{"compound": "a-GaZnO (Ga:Zn = 1:5)", "system": "O atom (bonded to 4 Zn; 3.18 Å from the defect) at interstitial H (charge -1; as H on metal; nearest metals Zn at 1.8 Å, Zn at 1.8 Å, Zn at 2.6 Å, Zn at 2.8 Å and Zn at 2.8 Å)", "method": "DFT (r2SCAN)", "remark": "such values missed their lab check; a learned potential made the glass; usually not the lowest form at this charge", "quadrupole coupling C_Q of ¹⁷O [MHz]": 2.20, "field-gradient asymmetry η": 0.70}
{"compound": "BN", "space_group": "F-43m", "system": "Si on B's site next to a vacancy of N, charge 0, spin 1, about C3v symmetry", "method": "hybrid DFT (HSE06)", "remark": "such values missed their lab check; not corrected for spin contamination", "zero-field splitting D (spin-spin part only) [MHz]": 2688, "size of the zero-field splitting E (spin-spin part only) [MHz]": 0.00}
{"compound": "borosilicate glass with four B to 15 Si (modelled as Si30B8O72)", "system": "reaction B-O + H2 → B-H + H-O of one molecule with one B-O bond, at one 1.38 Å bond picked for a low product, with the attacked B bonded to 3 O, and the leaving O to 2 B at an angle of 130° to the bond, in the product", "method": "r2SCAN+rVV10", "remark": "the glass is a bond-switching model", "Bader charge of the attacked B [e]": 2.24, "Bader charge of the leaving O [e]": -1.44, "Bader charge of the molecule's attacking H [e]": -0.62, "Bader charge of the transferred H [e]": 0.65}
{"compound": "triclinic Ge4SeS3", "space_group": "No. 2", "system": "Zr_Ge, ordered alloy, 2i site coordinated by 2 S and 1 Se, mean distance 2.48 Å", "method": "hybrid DFT (HSE06)", "emission width at 300 K (electron capture at charge +2) [eV]": 0.27}
{"compound": "reaction H2* + I* → HI* + H* on Al-terminated Al3Ta(110) precovered with 6.5 I per nm²", "system": "in-plane cell area 1.4 nm²", "method": "rev-vdW-DF2", "remark": "this method missed its lab check on clean surfaces' barriers; the layer has a lower arrangement that the search missed; the layer rearranges into a higher form than its reference, and a lower one may exist; only an estimate, as no saddle converged", "energy of the transition state less that on the clean surface, both relative to the gas [eV]": 0.92}
{"compound": "amorphous indium gallium zinc oxide with an atomic ratio of In:Ga:Zn = 1:2:1", "system": "O atom (bonded to 1 In and 2 Ga; 3.85 Å from the defect) at an O vacancy holding two H (charge 0; as two H on metals; the missing O was bonded to 1 In, 1 Ga and 1 Zn; nearest metals Zn at 1.8 Å, Ga at 2.1 Å, In at 2.6 Å, Ga at 3.1 Å and Ga at 3.2 Å)", "method": "LAK on r2SCAN geometries", "remark": "such values missed their lab check; a learned potential made the glass", "quadrupole coupling C_Q of ¹⁷O [MHz]": 5.39}
{"compound": "amorphous SiO2 with a surface OH concentration of 4.1 × 10¹⁴ cm⁻²", "system": "etch step (*O)SiF3 + CHF3(g) → *OCHF2 + SiF4(g) (CHF3 breaking the last Si-O back bond; once the site has reacted with 2 HF), reacting Si initially has nearest neighbors F at 1.56, 1.57 and 1.57 Å and O at 1.60 Å and loses its bond to the one at 1.60 Å, 1.45 nm² cell", "method": "rev-vdW-DF2//r2SCAN+rVV10", "remark": "r2SCAN+rVV10 missed its lab check on barriers; one patch of a glass that a learned potential made; one site of one small amorphous model; the saddle may be that of another motion; the surface is metastable, as it has a lower form", "activation barrier (from the adsorbed state) [eV]": 1.99, "transition-state energy (relative to the separated reactants) [eV]": 1.73, "reverse barrier (from the adsorbed products) [eV]": 1.80, "overall barrier (largest rise from any state to a later one, desorption included) [eV]": 1.99}
{"compound": "amorphous Ga-Zn oxide (Ga:Zn = 1:2)", "system": "O atom (neighbours Zn at 1.95 Å (which has 4 O), Zn at 1.98 Å (3 O), Ga at 2.00 Å (4 O), Zn at 2.10 Å (4 O); 2.28 Å from the defect) at an O vacancy (charge 0; the missing O was bonded to 2 Ga and 2 Zn; nearest metals Ga at 1.5 Å, Zn at 1.5 Å, Ga at 1.9 Å, Zn at 2.9 Å and Ga at 3.5 Å)", "method": "DFT (r2SCAN)", "remark": "not checked against measurements; a learned potential made the glass; with the core hole its sign may differ", "initial-state O 1s binding-energy shift (relative to its element's mean in the defect-free film) [eV]": -0.21, "initial-state O 1s binding-energy shift (relative to the same atom without the defect) [eV]": 0.18}